Ga2PtSiS6 (R-3m, No. 166) / r²SCAN+rVV10 / volume 19.5 Å^3/atom